First-principles data

Q: What does HSE06 give for Zr2CuBi3 [P-4m2]?
A: The calculated band gap Eg is 0.0 eV.

Q: What does r²SCAN give for Sc2TiPt2In3 [Amm2]?
A: The calculated band gap Eg is 0.0 eV.

Task: estimate the HSE06 result for barium diselenide (BaSe2) [C2/m].
Answer: calculated band gap Eg 1.5 eV

Q: What does HSE06 give for C10H4F4O2 [P-1]?
A: The calculated band gap Eg is 5.1 eV.

Q: What does r²SCAN give for LaPt5Sb [R-3]?
A: The calculated band gap Eg is 0.0 eV.

Task: estimate the HSE06 result for LiZnI3 [P-1].
Answer: calculated band gap Eg 4.1 eV

Q: What does HSE06 give for iodine monochloride (ICl) [P21/c]?
A: The calculated band gap Eg is 2.3 eV.

Task: estimate the HSE06 result for K2LiAgSe2 [Ibam].
Answer: calculated band gap Eg 2.3 eV

Q: What does HSE06 give for C11H12Br2N2Pd [P-1]?
A: The calculated band gap Eg is 2.4 eV.

Q: What does HSE06 give for Ba2CuPuO6 [I4/m]?
A: The calculated band gap Eg is 2.8 eV.

Task: estimate the HSE06 result for CsCeThTe6 [Amm2].
Answer: calculated band gap Eg 0.0 eV

Task: estimate the HSE06 result for CaTiF5 [P21/c].
Answer: calculated band gap Eg 3.3 eV

Q: What does HSE06 give for Sr2SnGeTe4 [P2/m]?
A: The calculated band gap Eg is 1.7 eV.

Task: estimate the r2SCAN+rVV10 result for CH4N5Cl [Cc].
Answer: calculated band gap Eg 3.9 eV

Q: What does HSE06 give for Sr2Pt12Ge7 [P-6]?
A: The calculated band gap Eg is 0.0 eV.

Task: estimate the r2SCAN+U result for Cs2TlMoF6 [Fm-3m].
Answer: calculated band gap Eg 4.0 eV

Q: What does HSE06 give for C13H8Cu2N2O5 [C2/c]?
A: The calculated band gap Eg is 3.7 eV.

Q: What does r²SCAN give for VCoRhZn [F-43m]?
A: The calculated band gap Eg is 0.0 eV.

Q: What does HSE06 give for lithium aluminum hexahydride (Li3AlH6) [P21/c]?
A: The calculated band gap Eg is 4.5 eV.

Task: estimate the r²SCAN result for Ti9Zn2Ga [P4/mmm].
Answer: calculated band gap Eg 0.0 eV

Task: estimate the HSE06 result for Fr3RbS2 [P-4m2].
Answer: calculated band gap Eg 2.3 eV

Q: What does HSE06 give for Ca5As2 [P-1]?
A: The calculated band gap Eg is 0.0 eV.

Q: What does r2SCAN+rVV10 give for TlCuAmSe3 [Cmcm]?
A: The calculated band gap Eg is 0.0 eV.

Q: What does HSE06 give for LaCdSbO [P4/nmm]?
A: The calculated band gap Eg is 1.3 eV.